Simulation summary

crystal & symmetry & case & theory & result \\
\hline
Pt & No. 225 & Pt-site Mg impurity at the 60° dislocation (b = 1/2⟨110⟩), Burgers vector b = 1/2⟨110⟩, ξ = ⟨110⟩, glide on (111), linear defect density of 1 per 8.3 Å & DFT (PBEsol) & nearest-neighbor distance of Mg in the bulk 2.74 Å; Löwdin atomic charge on Mg (bulk) 1.15 e \\
BN & No. 216 & interstitial Mg at the perfect screw dislocation, 1/2⟨110⟩ Burgers vector, ⟨110⟩ line direction, most stable core configuration found, defect spacing 10.2 Å along the line & DFT (r2SCAN) & nearest-neighbour distance of Mg in the bulk, charge state +2 1.82 Å; Löwdin partial charge of Mg in the bulk for the +2 charge state 1.81 e \\